Q: What does TASK give for near-interfacial V_O defect with one H atom added, a-ZrO2 on a-Al2O3 (a-ZrO2 side of interface 1, d = 0.6 Å) (remark: one site in one model; a metastable level in HSE06; the glass itself may hold the carrier; the passivant doesn't stay bonded at the defect; a nearby site is lower; a lower state of another sort isn't counted; includes a wider rearrangement of the stack; its depth differs with its charge; the same calculation in HSE06 missed its lab check)?
A: The Fermi level above the amorphous ZrO2 VBM at which charge states +2 and +1 have equal formation energy is 0.96 eV.